Within GGA-PBE, C₈Nb₃Ta₅ (#160) (-0.75% uniaxial strain along [0001]) is found to have a N(E) within ~0.4 eV of E_F of 0.340 states/eV per atom, a strain energy per atom of 0.886 meV per atom and an axial stress under uniaxial loading (tensile positive) of -3.332 GPa.

Within GGA-PBE, Ge₂PbSi (#156) is found to have a N(E) within ~0.4 eV of E_F of 0.170 states/eV per atom.

Within r²SCAN+rVV10, C₇Si₅ (#8) is found to have a N(E) within ~0.4 eV of E_F of 0.076 states/eV per atom.

Within r²SCAN+rVV10, CoSb₂Ti₅ (#140) (+1.5% biaxial strain in the (100) plane) is found to have a N(E) within ~0.4 eV of E_F of 1.192 states/eV per atom.

Within WC, NbWO5 (Pmc21) is found to have a N(E) within ~0.4 eV of E_F of 0.265 states/eV per atom.

Within GGA-PBE, simple cubic Ge (Pm-3m) is found to have a N(E) within ~0.4 eV of E_F of 0.481 states/eV per atom and a highest zone-center phonon frequency of the computed cell of 134.4 cm⁻¹.

Within GGA-PBE, Al₃GaSr (#67) is found to have a N(E) within ~0.4 eV of E_F of 0.266 states/eV per atom and a total energy with respect to the I4̄m2-ordered phase of -2.672 meV per atom.

C₆HfMo₃W₂ (#156) was studied in r²SCAN, where its N(E) within ~0.4 eV of E_F equals 0.313 states/eV per atom.

Within SCAN, Ni7Si4 (P-6m2) is found to have a N(E) within ~0.4 eV of E_F of 0.459 states/eV per atom.

Ti3Mo3C2N4 (P-3m1) (+2.4% shear strain between [11-20] and [1-100]) was studied in GGA-PBEsol, where its N(E) within ~0.4 eV of E_F equals 0.457 states/eV per atom, its strain energy per atom equals 2.984 meV per atom and its shear stress σ_s equals 3.946 GPa.

Al₂C₄TaTi₅ (#156) (+1.2% biaxial strain in the (0001) plane) was studied in r²SCAN, where its N(E) within ~0.4 eV of E_F equals 0.306 states/eV per atom, its strain energy per atom equals 4.510 meV per atom and its average of the two in-plane principal stresses (tension taken as positive) equals 4.825 GPa.

Nb3VO8 (Cmmm) was studied in vdW-DF (remark: not the ground state), where its N(E) within ~0.4 eV of E_F equals 0.460 states/eV per atom, its spin polarisation of the electronic states near the Fermi level equals 32.70 % and its largest local spin magnetic moment μ_spin equals 2.044 μB.

In₂Ni₈Se (#123) (on the lattice of Pd8In2Se) was studied in AM05 (remark: doubtful), where its N(E) within ~0.4 eV of E_F equals 1.081 states/eV per atom.

O₈Ta₃W (#8) (at 6 GPa) was studied in GGA-PBEsol, where its N(E) within ~0.4 eV of E_F equals 0.234 states/eV per atom.

Within GFN1-xTB (tight binding), S₈VW₃ (#44) is found to have a N(E) within ~0.4 eV of E_F of 0.385 states/eV per atom.

A freestanding sheet of cupric oxide (on the lattice of SnO) was studied in GGA-PBE, where its N(E) within ~0.4 eV of E_F equals 0.461 states/eV per atom.

PtCu5Sn6 (C2/m) (+1% biaxial strain in the (001) plane) was studied in GGA-PBEsol, where its N(E) within ~0.4 eV of E_F equals 0.340 states/eV per atom, its strain energy per atom equals 1.534 meV per atom and its average of the two in-plane principal stresses (tension taken as positive) equals 1.468 GPa.

Cu₂Ni₆PdSn₃ (#164) (at 6 GPa) was studied in GGA-PBEsol, where its N(E) within ~0.4 eV of E_F equals 0.539 states/eV per atom.

Ge₄PbSi₃ (#156) (-4.5% biaxial strain in the (0001) plane) was studied in revPBE, where its N(E) within ~0.4 eV of E_F equals 0.237 states/eV per atom.

Within r²SCAN+D3(BJ), HfZr2SnTe8 (Cm) is found to have a N(E) within ~0.4 eV of E_F of 0.314 states/eV per atom.

Au₄In₂Pd₃Sb₃ (#156) was studied in r²SCAN, where its N(E) within ~0.4 eV of E_F equals 0.418 states/eV per atom.

CoRuSn₂ (#191) was studied in LDA, where its N(E) within ~0.4 eV of E_F equals 1.044 states/eV per atom, its spin polarisation of the electronic states near the Fermi level equals -2.34 % and its largest local spin magnetic moment μ_spin equals 0.135 μB.

Within PBE+D3(BJ), CdO₆Sn₅ (#25) (-1% biaxial strain in the (001) plane) is found to have a N(E) within ~0.4 eV of E_F of 0.130 states/eV per atom, a strain energy per atom of 1.872 meV per atom and an average of the two in-plane principal stresses (tension taken as positive) of -1.630 GPa.

Fe₂PdRu (#123) was studied in r²SCAN+rVV10 (remark: doubtful), where its N(E) within ~0.4 eV of E_F equals 0.737 states/eV per atom and its largest local spin magnetic moment μ_spin equals 3.368 μB.

HfN₆Zr₅ (#187) (+2.4% biaxial strain in the (11-20) plane, other dimensions held) was studied in GGA-PBE, where its N(E) within ~0.4 eV of E_F equals 0.304 states/eV per atom, its strain energy per atom equals 24.48 meV per atom and its average of the two in-plane principal stresses (tension taken as positive) equals 13.10 GPa.

Within GFN1-xTB (tight binding), Mo₃S₈Ta (#187) (-1.5% biaxial strain in the (0001) plane) (remark: doubtful: it relaxed to a cell whose proportions differ from the given one's by over 8%) is found to have a N(E) within ~0.4 eV of E_F of 0.211 states/eV per atom, a strain energy per atom of 4.717 meV per atom and an average of the two in-plane principal stresses (tension taken as positive) of -3.013 GPa.

Within PBE+rVV10L, C₄Si₃Sn₅ (#6) (on the lattice of Ge5Si3C4) is found to have a N(E) within ~0.4 eV of E_F of 0.109 states/eV per atom.

Within revTPSS, C₆NbTa₅ (#164) is found to have a N(E) within ~0.4 eV of E_F of 0.321 states/eV per atom.

Within rev-vdW-DF2, MoSe₃TeTi (#11) (+1% uniaxial strain along [100]) is found to have a N(E) within ~0.4 eV of E_F of 0.356 states/eV per atom, a strain energy per atom of 0.824 meV per atom and an axial stress under uniaxial loading (tensile positive) of 1.143 GPa.

Within r²SCAN+rVV10, AlB₇P₈ (#44) is found to have a N(E) within ~0.4 eV of E_F of 0.041 states/eV per atom.

Hf₃S₃Se₅Ti (#156) was studied in vdW-DF-C09, where its N(E) within ~0.4 eV of E_F equals 0.134 states/eV per atom.

Within r²SCAN, La₃Pt₃Sb₄ (#220) is found to have a N(E) within ~0.4 eV of E_F of 0.774 states/eV per atom.